First-principles data

With r²SCAN, we obtain for Ti₄ZnSbN₂ in P-6m2 a plasma frequency of 3.33 eV, a root mean square (RMS) electron velocity on the Fermi surface of 2.91 ×10⁵ m/s, a figure of merit ρ_0λ of 15.3 ×10⁻¹⁶ Ω m², a ħω_p,min of 1.81 eV, a maximum plasma energy ħω_p of 3.88 eV and a ρ × λ (best axis) of 11.4 ×10⁻¹⁶ Ω m².
Calculations on CaMgPuN₃ in P2₁/m with r²SCAN yield a magnetic moment at the Pu site of 3.02 Bohr magnetons.
Calculations on C10H10AuN2O2S8 in P21/c with r2SCAN+rVV10 yield a plasma frequency of 0.62 eV, a root mean square (RMS) electron velocity on the Fermi surface of 1.23 ×10⁵ m/s, a figure of merit ρ_0λ of 161 ×10⁻¹⁶ Ω m², a ħω_p,min of 0.10 eV, a maximum plasma energy ħω_p of 0.99 eV and a ρ × λ (best axis) of 63.3 ×10⁻¹⁶ Ω m².
With r2SCAN+U, we obtain for BaCrWO₆ in C2 a density-of-states mass of conduction electrons of 10 m0, a 300 K effective density of conduction-band states N_C of 8.1e+20 cm⁻³, a splitting between the lowest CB and the next like-spin CB of 1.68 eV, a ΔE from CBM to opposite-spin CBM of 1.46 eV, an effective mass of a hole (m*_h) of 5.6 m0 and a hole density-of-states effective mass of 7.9 m0.
Calculations on Sc6GeAs3P2 in C2/m with r²SCAN yield a real dielectric function ε_1(633 nm) of 6.9 and an ε″(633 nm) of 11.
With r²SCAN, we obtain for NbNi₂Zn₂ in Cmmm a L* of 82, a CIELAB red-green coordinate a* of 5, a CIELAB b* (+ yellow, − blue) of 7 and a CIELAB chroma C* of 9.
With r2SCAN+U shifted to the HSE06 gap, we obtain for KTlMnF₆ in P-31c a long-wavelength refractive index of 1.48, an ε_∞ of 2.19, an index of refraction n for 589 nm light of 1.50, an optical birefringence (λ → ∞) of 0.049, an optical birefringence at 589 nm of 0.059 and a photon energy hν at the 1 per micron onset of direct absorption of 3.19 eV.
Calculations on Sr2HfRuO6 in I4/m with r²SCAN yield a spontaneous magnetization of 0.18 T and a Fermi-level spin polarization of -100 %.
Calculations on Bi₂MgCoO₆ in P2₁/c with r2SCAN+U yield a nearest-neighbour bond length d(Co–O) of 1.91 Å, a nearest-neighbour bond length d(Mg–O) of 2.06 Å and a nearest-neighbour bond length d(Bi–O) of 2.25 Å.
Calculations on K2Ag4Se3 in C2/m with r²SCAN yield a bulk modulus B_0 of 33 GPa.
With r2SCAN+U shifted to the HSE06 gap, we obtain for Mg3Co3(AsO4)4 in P21/c a refractive index (589 nm, nearly ⊥ bc plane) of 1.78, a refractive index for 589 nm light polarised parallel to the b-axis of 1.81 and a n at 589 nm along the indicatrix axis 9° from the crystallographic c axis of 1.81.
With HSE06, we obtain for rubidium germanide in I4₁/acd a computed energy gap of 1.5 eV.